DFT results

At the optB88-vdW//rev-vdW-DF2 level, the reaction Mo(N(CH3)2)4* + H* → Mo(N(CH3)2)3* + HN(CH3)2* on Mo(110) precovered with 4.6 H per nm² (1.75 nm² cell) (remark: the same calculation in rev-vdW-DF2 missed its lab check on clean surfaces' barriers; the clean surface's cell may differ in width) shows an energy of the transition state less that on the clean surface, both relative to the gas of 0.02 eV.